DFT results

* a free-standing (001) film of 6 cation layers cut from polar orthorhombic (Pca21) Hf0.5Zr0.5O2, polar axis c, Hf and Zr in alternate planes, 1×2 cell, with 2 × (OH⁻ added on the positive face and H⁺ added on the negative face), doped with 1 Ba for Hf and 1 O vacancy per 53 Å² cell, dopants in the outermost cation layer at the polarization's positive face: LDA on r2SCAN+rVV10 geometries (remark: not checked against measurements; includes a lasting rearrangement of the host) Ba incorporation energy per Ba (rock-salt BaO in, monoclinic HfO2 out) -1.889 eV per Ba
* a free-standing (101) film of 6 cation layers cut from anatase (I41/amd) TiO2, 2×1 cell, bare, doped with 1 Ba for Ti and 1 O vacancy per 39 Å² cell, dopants in the outermost cation layer: one-shot HSE06 on r2SCAN+rVV10 orbitals and geometries (remark: not checked against measurements) solution energy (taking up rock-salt BaO and giving off rutile TiO2) -0.639 eV per Ba